Simulation summary

Compound; Symmetry; Case; Functional; Largest lasting moment of a d shell in the paramagnet [μB]; Largest instantaneous moment of a d shell [μB]
RbVBr3; P63/mmc; -; PBEsol+DMFT; 2.966; 3.051
VTaO4; P2/c, no. 13; neutral oxygen self-interstitial, cell size N_atoms = 24; PBEsol+DMFT; 1.947; 2.186
LaCrAs2; -; (11-20)-oriented film, ca. 8 Å thick, in the ordered crystal's own setting, outermost La sites occupied by Y; PBEsol+DMFT; 4.367; 4.447
α-PbO2-type titanium dioxide; -; -; PBEsol+DMFT; 0.025; 1.156